AuCu5Sn6 [R-3], In substituting for Sn (InSn), 1 out of 12 by r2SCAN+SOC (remark: doubtful: it includes the strain energy of another functional's geometry) => substitutional energy -0.19 eV
Lu2ZrO5 [Cmcm] by r2SCAN+D3(BJ) => formation energy from the elements -3.83 eV per atom